Simulation summary

* CrFe2Ni in Cmm2: r2SCAN spectral width of the hyperbolic regime 0.00 eV, average interband contribution to Im(ε) in the 800–2500 nm range 50
* La2Ag4Ga3Al in P-4m2: r2SCAN spectral width of the hyperbolic regime 0.00 eV, average interband contribution to Im(ε) in the 800–2500 nm range 30
* Hf4InN3 in P6_3/mmc: r2SCAN spectral width of the hyperbolic regime 0.00 eV, average interband contribution to Im(ε) in the 800–2500 nm range 47
* BiSn2Sb in R-3m: r2SCAN+rVV10 spectral width of the hyperbolic regime 0.00 eV, average interband contribution to Im(ε) in the 800–2500 nm range 62
* PdRh2Hf3 in P4/mmm: r2SCAN spectral width of the hyperbolic regime 0.00 eV, average interband contribution to Im(ε) in the 800–2500 nm range 30
* Cu5Zr in P6/mmm: r2SCAN spectral width of the hyperbolic regime 0.00 eV, average interband contribution to Im(ε) in the 800–2500 nm range 47
* Al2RhHf in Cmcm: r2SCAN spectral width of the hyperbolic regime 0.00 eV, average interband contribution to Im(ε) in the 800–2500 nm range 31
* Ag3Zn7Al in P3m1: r2SCAN spectral width of the hyperbolic regime 0.00 eV, average interband contribution to Im(ε) in the 800–2500 nm range 63
* Au3Sb2Te2 in P-1: r2SCAN+rVV10 spectral width of the hyperbolic regime 0.00 eV, average interband contribution to Im(ε) in the 800–2500 nm range 33
* Ba2Pd4AgSb3 in P-4m2: r2SCAN spectral width of the hyperbolic regime 0.00 eV, average interband contribution to Im(ε) in the 800–2500 nm range 22
* Sc3ZrGa12 in P4/mmm: r2SCAN spectral width of the hyperbolic regime 0.00 eV, average interband contribution to Im(ε) in the 800–2500 nm range 28
* Cu3NiSc2 in R-3m: r2SCAN spectral width of the hyperbolic regime 0.00 eV, average interband contribution to Im(ε) in the 800–2500 nm range 37
* Ag2CuSc3 in P4/mmm: r2SCAN spectral width of the hyperbolic regime 0.00 eV, average interband contribution to Im(ε) in the 800–2500 nm range 19
* Sr2Pd4PtSb3 in P-4m2: r2SCAN spectral width of the hyperbolic regime 0.00 eV, average interband contribution to Im(ε) in the 800–2500 nm range 24
* Al2Pd5Ca3 in P4/mbm: r2SCAN spectral width of the hyperbolic regime 0.00 eV, average interband contribution to Im(ε) in the 800–2500 nm range 33
* Hf4C2SbP in P-6m2: r2SCAN spectral width of the hyperbolic regime 0.07 eV, average interband contribution to Im(ε) in the 800–2500 nm range 39
* LaAu3Zn4 in P4/mmm: r2SCAN spectral width of the hyperbolic regime 0.00 eV, average interband contribution to Im(ε) in the 800–2500 nm range 52
* Al5AgLa6 in Cmmm: r2SCAN spectral width of the hyperbolic regime 0.00 eV, average interband contribution to Im(ε) in the 800–2500 nm range 35
* ZnCu2Ba in R-3m: r2SCAN spectral width of the hyperbolic regime 0.00 eV, average interband contribution to Im(ε) in the 800–2500 nm range 27
* Ga4CuPt2Ba in R-3m: r2SCAN spectral width of the hyperbolic regime 0.00 eV, average interband contribution to Im(ε) in the 800–2500 nm range 27
* Ga3IrHf4 in Pmm2: r2SCAN spectral width of the hyperbolic regime 0.00 eV, average interband contribution to Im(ε) in the 800–2500 nm range 41
* Ga2Pd2Ir in Cmmm: r2SCAN spectral width of the hyperbolic regime 0.00 eV, average interband contribution to Im(ε) in the 800–2500 nm range 23
* GaInAg2Ba in Imm2: r2SCAN spectral width of the hyperbolic regime 0.00 eV, average interband contribution to Im(ε) in the 800–2500 nm range 28
* NiTi2Hf in P4/mmm: r2SCAN spectral width of the hyperbolic regime 0.00 eV, average interband contribution to Im(ε) in the 800–2500 nm range 54